B1-phase Al₀.₇₅Sc₀.₂₅N with Mg occupying 2.08% and Si occupying 2.08% of cation sites, stress-free, one quasi-random Al34Sc12SiMgN48 cell | r²SCAN+rVV10 | Bader charge of Al (average) 2.53 e | Bader charge of Sc (average) 1.89 e | Bader charge of Mg (average) 1.71 e | Bader charge of Si (average) 3.10 e | Bader charge of N (average) -2.36 e
cubic zinc-blende Al₀.₇₅Sc₀.₂₅N with 2.08% of the cations substituted by Mg and 2.08% by Hf, stress-free, one quasi-random Al34Sc12HfMgN48 cell | r²SCAN+rVV10 | Bader charge of Al (average) 2.48 e | Bader charge of Sc (average) 1.86 e | Bader charge of Mg (average) 1.68 e | Bader charge of Hf (average) 2.30 e | Bader charge of N (average) -2.31 e